Calculations on monoclinic Sr$_{2}$Mn(CO$_{3}$)F$_{5}$ [P2$_{1}$/c, no. 14] with r2SCAN+U yield a density of states effective mass for electrons of 7.0 m₀, an effective density of states in the conduction band at room temperature of 4.7e+20 cm⁻³, an E(next same-spin CB) − E(lowest CB) of 0.00 eV, an exchange splitting between the conduction band minima of the two spin channels of 2.13 eV, a hole effective mass m$_{p}$* of 6.4 m₀ and a density of states effective mass of holes of 3.6 m₀.
With r²SCAN, we obtain for orthorhombic palladium(IV) fluoride [P2$_{1}$2$_{1}$2$_{1}$, no. 19] a density of states effective mass for electrons of 7.0 m₀, an effective density of states in the conduction band at room temperature of 4.7e+20 cm⁻³, an E$_{CB2}$ − E$_{CB1}$ of 0.00 eV, a hole effective mass m$_{p}$* of 7.3 m₀, a density of states effective mass of holes of 7.0 m₀ and a hole effective density of states (Nv) at room temperature of 4.7e+20 cm⁻³.
With r²SCAN, we obtain for hexagonal ScZn$_{3}$P$_{3}$ [P6$_{3}$/mmc, no. 194] a density of states effective mass for electrons of 3.3 m₀, an effective density of states in the conduction band at room temperature of 1.5e+20 cm⁻³, an E$_{CB2}$ − E$_{CB1}$ of 0.00 eV, a hole effective mass m$_{p}$* of 0.39 m₀, a density of states effective mass of holes of 0.65 m₀ and a hole effective density of states (Nv) at room temperature of 1.3e+19 cm⁻³.
With r²SCAN, we obtain for orthorhombic Ca$_{2}$CdO$_{3}$ [Immm, no. 71] a density of states effective mass for electrons of 0.37 m₀, an effective density of states in the conduction band at room temperature of 5.6e+18 cm⁻³, an E$_{CB2}$ − E$_{CB1}$ of 3.15 eV, a hole effective mass m$_{p}$* of 1.6 m₀, a density of states effective mass of holes of 3.6 m₀ and a hole effective density of states (Nv) at room temperature of 1.7e+20 cm⁻³.
Calculations on trigonal Mg$_{2}$ZnP$_{2}$ [P3m1, no. 156] with r²SCAN yield a density of states effective mass for electrons of 1.0 m₀, an effective density of states in the conduction band at room temperature of 2.5e+19 cm⁻³, an E$_{CB2}$ − E$_{CB1}$ of 0.89 eV, a hole effective mass m$_{p}$* of 0.52 m₀, a density of states effective mass of holes of 0.85 m₀ and a hole effective density of states (Nv) at room temperature of 2e+19 cm⁻³.
Calculations on monoclinic C$_{7}$H$_{5}$I$_{2}$O$_{2}$Re [C2/m, no. 12] with r2SCAN+rVV10 yield a density of states effective mass for electrons of 6.1 m₀, an effective density of states in the conduction band at room temperature of 3.8e+20 cm⁻³, an E$_{CB2}$ − E$_{CB1}$ of 0.02 eV, a hole effective mass m$_{p}$* of 4.7 m₀, a density of states effective mass of holes of 5.5 m₀ and a hole effective density of states (Nv) at room temperature of 3.3e+20 cm⁻³.
Calculations on triclinic Na$_{2}$AgICl$_{6}$ [P1, no. 1] with r2SCAN+rVV10 yield a density of states effective mass for electrons of 2.8 m₀, an effective density of states in the conduction band at room temperature of 1.2e+20 cm⁻³, an E$_{CB2}$ − E$_{CB1}$ of 0.46 eV, a hole effective mass m$_{p}$* of 1.4 m₀, a density of states effective mass of holes of 3.7 m₀ and a hole effective density of states (Nv) at room temperature of 1.8e+20 cm⁻³.
With r²SCAN, we obtain for rhombohedral Cu$_{3}$RhO$_{6}$ [R3, no. 146] a density of states effective mass for electrons of 5.7 m₀, an effective density of states in the conduction band at room temperature of 3.4e+20 cm⁻³, an E(next same-spin CB) − E(lowest CB) of 0.22 eV, an exchange splitting between the conduction band minima of the two spin channels of 0.20 eV, a hole effective mass m$_{p}$* of 1.8 m₀ and a density of states effective mass of holes of 4.0 m₀.
With r2SCAN+U+rVV10, we obtain for FeAl2Br8 [C2/m] a density of states effective mass for electrons of 19 m₀, an effective density of states in the conduction band at room temperature of 2e+21 cm⁻³, an E(next same-spin CB) − E(lowest CB) of 0.15 eV, a hole effective mass m$_{p}$* of 6.3 m₀, a density of states effective mass of holes of 6.3 m₀ and a hole effective density of states (Nv) at room temperature of 3.9e+20 cm⁻³.
With r2SCAN+rVV10, we obtain for rhombohedral BaAgSb [R3m, no. 160] a density of states effective mass for electrons of 1.8 m₀, an effective density of states in the conduction band at room temperature of 6e+19 cm⁻³, an E$_{CB2}$ − E$_{CB1}$ of 0.44 eV, a hole effective mass m$_{p}$* of 0.26 m₀, a density of states effective mass of holes of 0.55 m₀ and a hole effective density of states (Nv) at room temperature of 1e+19 cm⁻³.
Calculations on orthorhombic manganese(II) selenate [Pmn2$_{1}$, no. 31] with r2SCAN+U yield a density of states effective mass for electrons of 0.47 m₀, an effective density of states in the conduction band at room temperature of 8.2e+18 cm⁻³, an E(next same-spin CB) − E(lowest CB) of 1.13 eV, a hole effective mass m$_{p}$* of 9.4 m₀, a density of states effective mass of holes of 11 m₀ and a hole effective density of states (Nv) at room temperature of 8.5e+20 cm⁻³.
With r2SCAN+rVV10, we obtain for C24H30N4O6P2 [P-1] a density of states effective mass for electrons of 8.2 m₀, an effective density of states in the conduction band at room temperature of 5.9e+20 cm⁻³, an E$_{CB2}$ − E$_{CB1}$ of 0.38 eV, a hole effective mass m$_{p}$* of 30 m₀, a density of states effective mass of holes of 14 m₀ and a hole effective density of states (Nv) at room temperature of 1.3e+21 cm⁻³.
With r²SCAN, we obtain for CaHF [F-43m] a density of states effective mass for electrons of 10 m₀, an effective density of states in the conduction band at room temperature of 8.4e+20 cm⁻³, an E$_{CB2}$ − E$_{CB1}$ of 2.70 eV, a hole effective mass m$_{p}$* of 2.5 m₀, a density of states effective mass of holes of 6.1 m₀ and a hole effective density of states (Nv) at room temperature of 3.8e+20 cm⁻³.
With r2SCAN+U, we obtain for monoclinic CaTiF$_{5}$ [P2$_{1}$/c, no. 14] a density of states effective mass for electrons of 17 m₀, an effective density of states in the conduction band at room temperature of 1.7e+21 cm⁻³, an E(next same-spin CB) − E(lowest CB) of 0.00 eV, an exchange splitting between the conduction band minima of the two spin channels of 0.67 eV, a hole effective mass m$_{p}$* of 20 m₀ and a density of states effective mass of holes of 14 m₀.
Calculations on monoclinic KDyGe$_{2}$O$_{6}$ [C2/c, no. 15] with r²SCAN yield a density of states effective mass for electrons of 0.47 m₀, an effective density of states in the conduction band at room temperature of 8e+18 cm⁻³, an E$_{CB2}$ − E$_{CB1}$ of 1.56 eV, a hole effective mass m$_{p}$* of 5.1 m₀, a density of states effective mass of holes of 5.1 m₀ and a hole effective density of states (Nv) at room temperature of 2.9e+20 cm⁻³.
Calculations on monoclinic RbTlPu$_{2}$Cl$_{8}$ [P2/m, no. 10] with r2SCAN+rVV10 yield a density of states effective mass for electrons of 22 m₀, an effective density of states in the conduction band at room temperature of 2.5e+21 cm⁻³, an E(next same-spin CB) − E(lowest CB) of 0.16 eV, a density of states effective mass of holes of 30 m₀, a hole effective density of states (Nv) at room temperature of 4.1e+21 cm⁻³ and an energy offset ΔE to the next same-spin valence band of 0.09 eV.
Calculations on triclinic MnFeTi$_{2}$O$_{6}$ [P1, no. 1] with r2SCAN+U yield a density of states effective mass for electrons of 8.8 m₀, an effective density of states in the conduction band at room temperature of 6.5e+20 cm⁻³, an E(next same-spin CB) − E(lowest CB) of 0.01 eV, a hole effective mass m$_{p}$* of 40 m₀, a density of states effective mass of holes of 24 m₀ and a hole effective density of states (Nv) at room temperature of 2.9e+21 cm⁻³.
With r2SCAN+rVV10, we obtain for monoclinic Rb$_{3}$NaPa$_{2}$Te$_{6}$ [C2/m, no. 12] a density of states effective mass for electrons of 14 m₀, an effective density of states in the conduction band at room temperature of 1.3e+21 cm⁻³, an E(next same-spin CB) − E(lowest CB) of 0.00 eV, a density of states effective mass of holes of 28 m₀, a hole effective density of states (Nv) at room temperature of 3.7e+21 cm⁻³ and an energy offset ΔE to the next same-spin valence band of 1.17 eV.
Calculations on rhombohedral Ag$_{2}$GeTeO$_{6}$ [R3, no. 146] with r²SCAN yield a density of states effective mass for electrons of 0.28 m₀, an effective density of states in the conduction band at room temperature of 3.7e+18 cm⁻³, an E$_{CB2}$ − E$_{CB1}$ of 3.72 eV, a hole effective mass m$_{p}$* of 2.0 m₀, a density of states effective mass of holes of 8.4 m₀ and a hole effective density of states (Nv) at room temperature of 6.2e+20 cm⁻³.
With r2SCAN+rVV10, we obtain for monoclinic HgCdSe$_{2}$ [Cm, no. 8] a density of states effective mass for electrons of 0.028 m₀, an effective density of states in the conduction band at room temperature of 1.2e+17 cm⁻³, an E$_{CB2}$ − E$_{CB1}$ of 1.46 eV, a hole effective mass m$_{p}$* of 0.96 m₀, a density of states effective mass of holes of 1.2 m₀ and a hole effective density of states (Nv) at room temperature of 3.4e+19 cm⁻³.
With r²SCAN, we obtain for TlRhF4 [C2/c] a density of states effective mass for electrons of 3.7 m₀, an effective density of states in the conduction band at room temperature of 1.8e+20 cm⁻³, an E$_{CB2}$ − E$_{CB1}$ of 0.73 eV, a hole effective mass m$_{p}$* of 2.8 m₀, a density of states effective mass of holes of 6.2 m₀ and a hole effective density of states (Nv) at room temperature of 3.9e+20 cm⁻³.
With r2SCAN+U, we obtain for Li2NiCoF6 [R3] a density of states effective mass for electrons of 46 m₀, an effective density of states in the conduction band at room temperature of 7.9e+21 cm⁻³, an E(next same-spin CB) − E(lowest CB) of 1.01 eV, an exchange splitting between the conduction band minima of the two spin channels of 0.26 eV, a hole effective mass m$_{p}$* of 15 m₀ and a density of states effective mass of holes of 16 m₀.
With r2SCAN+rVV10, we obtain for monoclinic YAgSnTe$_{3}$ [P2$_{1}$/m, no. 11] a density of states effective mass for electrons of 0.85 m₀, an effective density of states in the conduction band at room temperature of 2e+19 cm⁻³, an E$_{CB2}$ − E$_{CB1}$ of 0.00 eV, a hole effective mass m$_{p}$* of 0.51 m₀, a density of states effective mass of holes of 2.1 m₀ and a hole effective density of states (Nv) at room temperature of 7.5e+19 cm⁻³.
Calculations on monoclinic CmCO [C2/m, no. 12] with r²SCAN yield a density of states effective mass for electrons of 1.2 m₀, an effective density of states in the conduction band at room temperature of 3.3e+19 cm⁻³, an E(next same-spin CB) − E(lowest CB) of 0.95 eV, a hole effective mass m$_{p}$* of 3.8 m₀, a density of states effective mass of holes of 6.8 m₀ and a hole effective density of states (Nv) at room temperature of 4.4e+20 cm⁻³.